Simulation summary

Si2GeSn (Pmm2), -2.4% (001) biaxial strain
functional: DFT-PBE
volume: 24 Å³ per atom